DFT results

## Ru(101̄1) with subsurface interstitial O, O coverage 4.5 atoms/nm² (3 per cell), most weakly bound atom at its most stable subsurface site within 2.15 Å of the surface, the rest staying adsorbed
rev-vdW-DF2 results
remark: this method missed its lab check on pure metals
energy referenced to oxygen adsorbed on the surface: 2.70 eV

## O at a subsurface interstitial site of Si-terminated PtSi(011), axes b < a < c, O adlayer of 5.1 atoms/nm² (4 per cell), minimum-energy site at depth 2.37–4.73 Å for the most weakly bound atom, with the rest left on the surface
RPBE on rescaled rev-vdW-DF2 geometries results
remark: the same calculation in rev-vdW-DF2 missed its lab check on pure metals; the layer reconstructs the surface, and other reconstructions may be lower; a host atom moved far off its site
energy referenced to oxygen adsorbed on the surface: 3.02 eV

## Rh(111) with subsurface interstitial O, oxygen overlayer of 14.2 atoms/nm² (8 per cell), most loosely bound atom at its most stable interstitial site 2.15–4.3 Å deep, others left adsorbed
rev-vdW-DF2 results
remark: this method missed its lab check on pure metals
energy referenced to oxygen adsorbed on the surface: 1.81 eV

## subsurface interstitial O under the Si/Ti-terminated TiSi(210) surface, axes b < c < a, the most weakly bound atom of an adsorbed layer of 10.3 O atoms/nm² (10 per cell), with the others left on the surface, most stable site 2.15 to 4.3 Å deep
rev-vdW-DF2 results
remark: this method missed its lab check on pure metals
energy referenced to oxygen adsorbed on the surface: 1.83 eV